Computed values

We ran MACE-MPA-0 (machine-learned potential) on TaNbP2 (C2/m) and found that its wavenumber of the lowest-lying optical phonon at the Brillouin zone centre (negative if imaginary) is -86.14 cm-1. When trigonal Sn2Ge3Si3 (P3m1) is calculated with GGA-PBEsol, the wavenumber of the lowest-lying optical phonon at the Brillouin zone centre (negative if imaginary) is 37.26 cm-1.